At the rVV10 level, an ultrathin sheet of Y2GeCl2 [P-3m1] (N = 2 layers) shows an ionization potential of 4.41 eV.
According to HISS, an ultrathin sheet of Ge8S3Se3Te2 [Cm] (N = 2 layers) (remark: doubtful) has an ionization potential of 4.81 eV.
According to DFT-PBEsol, a (100) slab of In4GaAs2Sb3 [I-4m2] (film 4.4 angstroms in thickness) has an ionization potential of 4.67 eV.
According to hybrid DFT (HSE06), the (100) surface of Ge3Si2C [I-4m2] (5.5 Å film, hydrogen-capped) has an ionization potential of 4.54 eV.
At the DFT-PBEsol level, a (100) slab of Cd2HgSe2Te [Imm2] (film 11.0 angstroms in thickness) shows an ionization potential of 5.21 eV.
According to DFT (r2SCAN), the (100) surface of AgCuIn2Se4 [I-42m] (8.9 Å film) has an ionization potential of 5.67 eV.
At the BLYP level, a (100) slab of LaCoN3 [P-1] (film 16.2 angstroms in thickness) shows an ionization potential of 2.42 eV.
At the DFT (r2SCAN) level, a (001) slab of pyrite-type lead dioxide [Pa-3] (film 5.4 angstroms in thickness) shows an ionization potential of 7.69 eV.
At the HSE06+D3 level, an ultrathin sheet of silver tetrachloroaurate [C2/c] (N = 2 layers) shows an ionization potential of 7.87 eV.
At the DFT (r2SCAN) level, a (100) slab of α-magnesium sesquicarbide (film 15.8 angstroms in thickness) shows an ionization potential of 4.91 eV.
According to PBEsol+D3(BJ), an ultrathin sheet of HgTeCl [P-1] (N = 4 layers) has an ionization potential of 5.37 eV.
According to hybrid DFT (HSE06), a (110) slab of Hg2SSe [I-42d] (film 8.5 angstroms in thickness) has an ionization potential of 5.93 eV.
According to hybrid DFT (HSE06), a (010) slab of CdHg4STe4 [Imm2] (film 11.3 angstroms in thickness) has an ionization potential of 5.36 eV.
According to r2SCAN+D3(BJ)-ATM, a (010) slab of GaAlB2P4 [Cm] (film 8.7 angstroms in thickness) has an ionization potential of 5.60 eV.
According to hybrid DFT (HSE06), a (010) slab of Cu2ZnSnSeTe3 [Cm] (film 4.2 angstroms in thickness) has an ionization potential of 5.84 eV.
According to HSE03, a (11-20) slab of CdHgTe2 [P3m1] (film 4.6 angstroms in thickness) has an ionization potential of 5.71 eV.